zirconia, film, in (001) orientation,, about 8 Å thick, with selenium in place of the outermost oxygen by PBE+SOC -> conduction band minimum below the vacuum level 4.95 eV